Simulation summary

## Pt2PdCu3 (space group P4/mmm, no. 123)
r²SCAN+SOC results
average DOS within approximately ±0.2 eV of the Fermi level: 0.827 states/eV per atom

## Cu2HgSnSe2S2 (space group Fmm2, no. 42)
MACE-MPA-0 (machine-learned potential) results
Hill-averaged shear modulus G_H: 17.94 GPa
VRH-averaged elastic modulus E: 48.44 GPa
largest normal-mode wavenumber at the simulation cell's Brillouin-zone center: 283.1 1/cm
formation energy referenced to the I-42m phases of Cu2HgSnSe4 and Cu2HgSnS4: 3.315 meV per atom
isotropic Poisson ratio (VRH): 0.350
polycrystalline longitudinal elastic wave velocity v_l: 3.644 km s⁻¹